Task: estimate the r²SCAN result for the Ga2V3N(211) surface (P4_132).
Answer: work function 3.94 eV

Q: What does r²SCAN give for the L12 Pt3Co(111) surface?
A: The work function is 5.30 eV.

Q: What does r²SCAN give for the GaFeMn(113) surface (Pnma)?
A: The work function is 4.32 eV.

Q: What does r²SCAN give for the (111) surface of orthorhombic PtSi (Pnma)?
A: The work function is 5.14 eV.
In experiments on PtSi (Pnma), the work function is 4.97 eV.

Q: What does r²SCAN give for the Sn3Co2Fe(100) surface (Pmma)?
A: The work function is 4.14 eV.

Q: What does r²SCAN give for the Ir5La2B4(010) surface (Fmmm)?
A: The work function is 3.05 eV.

Task: estimate the r²SCAN result for the WHfO4(010) surface (Cmmm).
Answer: work function 3.57 eV

Task: estimate the r²SCAN result for the (100) surface of Dy4Mg3Co2 (P2/m).
Answer: work function 2.98 eV

Task: estimate the r²SCAN result for the Ag6SbF12(0001) surface (R-3).
Answer: work function 6.18 eV

Q: What does r²SCAN give for the Sc5Se2(201) surface (C2/c)?
A: The work function is 3.27 eV.

Task: estimate the r²SCAN result for the (10-11) surface of LaRhHg (P-62m).
Answer: work function 3.07 eV

Q: What does r²SCAN give for the tetragonal Mo2N(101) surface?
A: The work function is 3.87 eV.
As measured, Mo2N (phase not stated) has a work function of 5.33 eV.

Q: What does PBEsol give for the Co5Ti4Mg(10-14) surface (R-3m)?
A: The work function is 3.84 eV.

Q: What does r²SCAN give for the Ti3Se4(21-30) surface (P6_3/m)?
A: The work function is 4.74 eV.

Task: estimate the r²SCAN result for the Ga3Co2(10-10) surface (P-3m1).
Answer: work function 4.35 eV

Q: What does r²SCAN give for the Ga2Co5Fe(001) surface (I4/mmm)?
A: The work function is 4.50 eV.

Q: What does r²SCAN give for the (301) surface of LuNi4As2 (P42/mnm) (no spin)?
A: The work function is 4.18 eV.

Q: What does r²SCAN give for the ZrHfSb(210) surface (Pnma)?
A: The work function is 3.98 eV.

Q: What does r²SCAN give for the Fe13Ge2(110) surface (P-1)?
A: The work function is 4.08 eV.

Task: estimate the r²SCAN result for the Nb3B2(111) surface (P4/mbm).
Answer: work function 4.35 eV
In experiments on Nb3B2 (P4/mbm), the work function is 3.35 eV (extrapolated to 0 K from linear high-temperature dependence).

Task: estimate the PBEsol result for the Ni5ThP2(103) surface (Immm) (spin-unpolarized).
Answer: work function 4.29 eV

Task: estimate the r²SCAN result for the PtNi3Si4(011) surface (P2_1/m) (spin-unpolarized).
Answer: work function 4.76 eV

Q: What does r²SCAN give for the VAg6F12(21-31) surface (R-3)?
A: The work function is 6.29 eV.

Q: What does r²SCAN give for the RhFe3(101) surface (P4/mmm)?
A: The work function is 4.23 eV.